| formula | system | functional | remark | result |
|---|---|---|---|---|
| bare β-Si3N4(0001) | surface N atom (bonded to 3 Si; 0.4 Å below the adsorbate-free surface's top heavy atom; one of 2 alike) beside reacted WF6 (split into F4W (on N and Si) and 2 × F (on Si)), coverage 0.67 per nm² | r2SCAN on r2SCAN+rVV10 geometries | the surface is metastable, as it has a lower form; other products may be lower | ground-state q_Bader(N) -2.24 e; Bader charge of N with the core hole (hole charge included) -1.68 e; highest minus lowest initial-state N 1s core-level shift (CLS) among like atoms 0.12 eV |
| (101) surface of α-cristobalite SiO₂ with a single-silanol density of 4.9 nm⁻² | N atom (in C8H19N2OW; bonded to C and W; one of 2 alike) of the adsorbed product of the step O-W(NtBu)2(NMe2)* + H2O → O-W(NtBu)2(OH)* + HNMe2 (earlier: W(NtBu)2(NMe2)2 binds at O-H and loses NMe2 as HNMe2), coverage 0.61 per nm² | r2SCAN on r2SCAN+rVV10 geometries | the product may have lower forms | ground-state q_Bader(N) -1.20 e; Bader charge of N with the core hole (hole charge included) -1.09 e; adsorbate Bader electron gain in the core-hole state (overstates charge transfer) 0.16 |
| bare AlN(10-10) surface | surface N atom (bonded to 3 Al, and to Ga of the adsorbate; 0.1 Å above the adsorbate-free surface's top heavy atom) beside intact adsorbed GaMe3, coverage 1.08 per nm² | r2SCAN on r2SCAN+rVV10 geometries | partly dissociated, with a bond stretched by over 18%; at best metastable, as a reacted form is lower | ground-state q_Bader(N) -2.21 e; Bader charge of N with the core hole (hole charge included) -1.68 e |
| hexagonal GaN | Si(Ga) defect, charge +1, atom: N with 1 Si at 1.78 Å and 3 Ga at 2.01 to 2.02 Å, 1.8 Å from the defect | DFT (r2SCAN) | - | N Bader charge q (ground state) -1.86 e; Bader charge difference Δq of N (defective minus pristine crystal) -0.25 e |
| pristine Ru(0001) | N atom (in C2H6N; bonded to 2 C, and to 2 Ru of the surface) of reacted Sn(NMe2)4 (split into C6H18N3Sn (on Ru) and C2H6N (on Ru)), coverage 0.99 per nm² | r2SCAN on r2SCAN+rVV10 geometries | other products may be lower | ground-state q_Bader(N) -1.09 e; Bader charge of N with the core hole (hole charge included) -1.13 e; adsorbate Bader electron gain in the core-hole state (overstates charge transfer) 0.72 |